Q: What does HSE06 hybrid DFT give for monoclinic PbMgZn2Se2Te2 in Cm?
A: The ΔH_f is -0.7 eV/atom.